According to r2SCAN+rVV10, Ba3Pd4Bi2Sb2 (P-3m1) has an abs(C_Q) for Sb of 204 MHz and a max. NQR freq. (Sb) of 61.1 MHz. At the DFT (r2SCAN) level, La2Ru2Ge (C2/c) shows an abs(C_Q) for Ru of 97.9 MHz, a max. NQR freq. (Ru) of 26.3 MHz, a zz component of the Ge electric-field-gradient tensor in its principal axis system of -7.38 ×10²¹ V/m², an EFG asymmetry (Ge) of 0.09, an abs(C_Q) for Ge of 35.0 MHz and a max. NQR freq. (Ge) of 5.82 MHz. At the DFT (r2SCAN) level, Ta2Nb5Co6 (R-3m) shows an abs(C_Q) for Co of 17.3 MHz and a max. NQR freq. (Co) of 3.69 MHz. According to r2SCAN+rVV10, SbAsP2 (Cm) has an abs(C_Q) for As of 112 MHz and a max. NQR freq. (As) of 56.9 MHz. According to r2SCAN+U, Cr2VO5 (I4_1/amd) has an abs(C_Q) for V of 13.2 MHz and a max. NQR freq. (V) of 2.83 MHz. At the r2SCAN+rVV10 level, NH4Al(BH4)4 (Fddd) shows an abs(C_Q) for Al of 4.94 MHz, a max. NQR freq. (Al) of 1.48 MHz, a zz component of the B electric-field-gradient tensor in its principal axis system of -1.10 ×10²¹ V/m², an EFG asymmetry (B) of 0.41, an abs(C_Q) for B of 1.08 MHz and a max. NQR freq. (B) of 0.554 MHz. At the DFT (r2SCAN) level, Ti2VPdN (P4/mmm) shows an abs(C_Q) for V of 10.8 MHz, a max. NQR freq. (V) of 2.31 MHz, a zz component of the N electric-field-gradient tensor in its principal axis system of -0.89 ×10²¹ V/m², an EFG asymmetry (N) of 0.00, an abs(C_Q) for N of 0.442 MHz and a max. NQR freq. (N) of 0.331 MHz. According to DFT (r2SCAN), Lu2OsPd (P4/mmm) has an abs(C_Q) for Pd of 106 MHz and a max. NQR freq. (Pd) of 31.9 MHz. At the DFT (r2SCAN) level, Ba2MgAu6Al (R-3m) shows an abs(C_Q) for Mg of 13.1 MHz, a max. NQR freq. (Mg) of 3.94 MHz, a zz component of the Al electric-field-gradient tensor in its principal axis system of 2.55 ×10²¹ V/m², an EFG asymmetry (Al) of 0.00, an abs(C_Q) for Al of 9.03 MHz and a max. NQR freq. (Al) of 2.71 MHz. According to DFT (r2SCAN), ThOsH6 (R-3m) has an abs(C_Q) for H of 0.077 MHz and a max. NQR freq. (H) of 0.065 MHz. At the DFT (r2SCAN) level, ScNbO4 (Pnc2) shows an abs(C_Q) for Nb of 82.0 MHz and a max. NQR freq. (Nb) of 12.6 MHz. At the DFT (r2SCAN) level, ZrGa2 (Imma) shows an abs(C_Q) for Ga of 23.7 MHz and a max. NQR freq. (Ga) of 11.8 MHz.